Computed values

Calculations on an AgSnMnTe3(100) slab (P21/m) (15.1-Å-thick slab) with DFT (PBEsol) yield a specific surface energy of 0.40 J m-2.
Calculations on a SrMgPdSi2(100) slab (I-4m2) (8.5-Å-thick slab) with r2SCAN meta-GGA yield a specific surface energy of 1.09 J m-2.
With r2SCAN meta-GGA, we obtain for a Pt3Pd2Zn4(10-11) slab (P-3m1) (10.1-Å-thick slab) a specific surface energy of 1.55 J m-2.
Calculations on a MgCd3Te4(010) slab (Cm) (9.2-Å-thick slab) with DFT (PBEsol) yield a specific surface energy of 0.25 J m-2.
With r2SCAN+SOC, we obtain for a ScHf2Zr4(0001) slab (R-3m) (17.9-Å-thick slab) (remark: doubtful: it includes the strain energy of another functional's geometry) a specific surface energy of 1.70 J m-2.
Calculations on a Fe5WSi4(110) slab (P4/mmm) (3.8-Å-thick slab) with DFT (PBEsol) yield a specific surface energy of 2.50 J m-2.
Calculations on an Al(0001) slab (R-3m) (14.0-Å-thick slab) with r2SCAN meta-GGA yield a specific surface energy of 0.79 J m-2. When Al (Fm-3m) is measured, the mean surface energy is 0.98 J/m² (solid-vapor surface).
Calculations on a Ti5Si(100) slab (Cmmm) (9.8-Å-thick slab) with PET-OMAD-S (machine-learned potential) yield a specific surface energy of 1.75 J m-2.
Calculations on an Y4SiGeS2(100) slab (I-4m2) (11.3-Å-thick slab) with MACE-MPA-0 (machine-learned potential) yield a specific surface energy of 0.79 J m-2.
Calculations on the (100) surface of LaRhPdSbAs (P4/nmm) (8.9 Å film) with SevenNet-0 (machine-learned potential) yield a specific surface energy of 0.71 J m-2.
Calculations on a Mn5Fe2(100) slab (C2/c) (10.7-Å-thick slab) with PET-OMat-S (machine-learned potential) yield a specific surface energy of 2.89 J m-2.
With DFT-LDA, we obtain for a PbTe2(001) slab (Pa-3) (7.6-Å-thick slab) (remark: doubtful: it includes the strain energy of another functional's geometry) a specific surface energy of 0.21 J m-2.